DFT results

| crystal | symmetry | case | theory | remark | result |
|---|---|---|---|---|---|
| SnS<sub>2</sub> (tin(IV) sulfide) | R-3m | V<sub>S</sub> center, 6c position, (x, y, z) = (0, 0, 0.14), growth chemical potentials minimizing the defect's E<sub>form</sub> | r2SCAN+rVV10 with HSE06 band edges | further charges may be stable | formation energy with Fermi level at valence band top (charge +2) -1.08 eV; formation energy with Fermi level at valence band top (charge +1) 0.23 eV; formation energy with Fermi level at valence band top (charge 0) 1.62 eV |
| Cu<sub>4</sub>CdZnSn<sub>2</sub>S<sub>8</sub> | P-42m | Fe<sub>Sn</sub> center, 1d (0.5, 0.5, 0), growth limit minimizing the defect's ΔH<sub>f</sub> | r2SCAN with HSE06 band edges | further charges may be stable | formation energy with Fermi level at valence band top (charge 0) 1.14 eV; formation energy with Fermi level at valence band top (charge -1) 1.26 eV; formation energy with Fermi level at valence band top (charge -2) 3.04 eV |